DFT results

Compound  System  Theory  Remark  Initial-state O 1s binding energy relative to the average for oxygen in the defect-free film [eV]  O 1s binding energy shift without final-state effects, relative to the same atom in the absence of the defect [eV]
a-InGaZnO4 (cooling rate 270 K/ps)  O atom (bonded to 1 In and 3 Zn; 3.28 Å from the defect) at an O vacancy holding one H (charge +1; as H on metal; the missing O was bonded to 1 In, 1 Ga and 2 Zn; nearest metals Zn at 1.6 Å, In at 2.2 Å, Zn at 2.6 Å, Ga at 3.1 Å and In at 3.4 Å)  DFT-r2SCAN  not checked against measurements; a learned potential made the glass; includes a lasting rearrangement of the glass; without the cell's charged background, about 0.2 eV higher per unit of positive charge; with the core hole its sign may differ  -0.49  -0.29